crystal & system & method & remark & result \\
\hline
vacant O site in amorphous In–Zn oxide (In:Zn = 1:2) & 156-atom sample no. 7 & HSE06 (relaxed in HSE06) & a learned potential made the glass; not checked against measurements; the RPA puts such levels lower in energy; corrected for the glass's own relaxation & defect level +2/0 below E$_C$ (positive = below the CBM), with each charge state at its minimum-energy site -0.56 eV \\
O_i in a melt-quenched a-InGaZnO$_4$ model, dT/dt = -3 K/ps during the quench & at a site where it rests at charge 0 as a peroxide ion, with O bonded to Ga at 2.06 Å, In at 2.37 Å, In at 2.44 Å, and O bonded to Ga at 1.86 Å, In at 2.44 Å & DD-PBE0 & a learned potential made the glass; not checked against measurements, and a related check on crystals missed; a single hole may be bound too weakly; one site in one model; includes a lasting rearrangement of the glass & (0/−1) level's depth below the conduction band minimum 0.82 eV; (0/−1) level relative to the valence band maximum 2.69 eV \\
amorphous indium gallium oxide (3:1 In:Ga) with one O replaced by N & at an O site originally bonded to Ga at 1.97 Å, In at 2.12 Å, In at 2.19 Å, In at 2.32 Å & HSE06 hybrid DFT & a learned potential made the glass; not checked against measurements, and a related check on crystals missed; a single hole may be bound too weakly; one site in one model & (+1/0) level's depth below the conduction band minimum 0.35 eV; (0/−1) level's depth below the conduction band minimum 0.28 eV; (+1/0) level relative to the valence band maximum 2.01 eV; (0/−1) level relative to the valence band maximum 2.09 eV \\
an O vacancy in amorphous In-Ga-Zn oxide (In:Ga:Zn = 3:1:1) & 168-atom sample no. 6 & HSE06 hybrid DFT & a learned potential made the glass; not checked against measurements; the RPA puts such levels lower in energy & defect level +2/0 below E$_C$ (positive = below the CBM), with each charge state at its minimum-energy site -0.37 eV \\
F on O's site in amorphous In-Ga-Zn oxide (In:Ga:Zn = 2:3:1) & at an O site originally bonded to Ga at 1.86 Å, Ga at 1.87 Å, In at 2.30 Å & HISS & a learned potential made the glass; not checked against measurements; one site in one model & (+1/−1) level's depth below the conduction band minimum -0.26 eV \\
amorphous gallium zinc oxide (2:1 Ga:Zn) with one O replaced by F & at an O site originally bonded to Zn at 1.93 Å, Ga at 1.93 Å, Ga at 1.95 Å, Zn at 2.08 Å & r2SCAN meta-GGA & a learned potential made the glass; not checked against measurements; one site in one model; may include the glass's own relaxation & (+1/−1) level's depth below the conduction band minimum -0.42 eV \\
amorphous indium zinc oxide (2:1 In:Zn) with one O replaced by N & at an O site originally bonded to In at 2.10 Å, In at 2.18 Å, In at 2.26 Å, In at 2.26 Å & DD-PBE0 & a learned potential made the glass; not checked against measurements, and a related check on crystals missed; one site in one model & (+1/−1) level's depth below the conduction band minimum 0.36 eV; (+1/−1) level relative to the valence band maximum 2.16 eV \\
self-trapped holes (a peroxide at charge +2) in amorphous In-Ga oxide (In:Ga = 1:1) & on atoms within a few Å of an O site at the top of the valence band, originally bonded to In at 2.04 Å, In at 2.10 Å, In at 2.11 Å & HISS & a learned potential made the glass; not checked against measurements, and a related check on crystals missed; one site in one model & (+2/0) level's depth below the conduction band minimum 2.15 eV; (+2/0) level relative to the valence band maximum 1.36 eV \\
N on O's site in amorphous In-Zn oxide (In:Zn = 5:1) & at an O site originally bonded to In at 2.08 Å, In at 2.13 Å, In at 2.17 Å, In at 2.27 Å & HSE06 hybrid DFT & a learned potential made the glass; not checked against measurements, and a related check on crystals missed; a single hole may be bound too weakly; one site in one model & (+1/0) level's depth below the conduction band minimum 0.36 eV; (0/−1) level's depth below the conduction band minimum 0.74 eV; (+1/0) level relative to the valence band maximum 1.39 eV; (0/−1) level relative to the valence band maximum 1.01 eV \\
F on O's site in amorphous In-Ga oxide (In:Ga = 1:5) & at an O site originally bonded to Ga at 1.84 Å, Ga at 1.84 Å, Ga at 1.92 Å & HISS & a learned potential made the glass; not checked against measurements; one site in one model & (+1/−1) level's depth below the conduction band minimum 0.08 eV \\
self-trapped holes (a peroxide at charge +2) in amorphous In-Ga-Zn oxide (In:Ga:Zn = 1:3:2) & on atoms within a few Å of an O site at the top of the valence band, originally bonded to Ga at 1.82 Å, Zn at 1.91 Å, Zn at 2.07 Å & DD-PBE0 & a learned potential made the glass; not checked against measurements, and a related check on crystals missed; one site in one model & (+2/0) level's depth below the conduction band minimum 2.60 eV; (+2/0) level relative to the valence band maximum 1.48 eV \\
amorphous indium zinc oxide (1:1 In:Zn) with one O replaced by F & at an O site originally bonded to Zn at 1.93 Å, In at 2.11 Å, In at 2.13 Å, In at 2.62 Å & HISS & a learned potential made the glass; not checked against measurements; one site in one model & (+1/−1) level's depth below the conduction band minimum -1.21 eV \\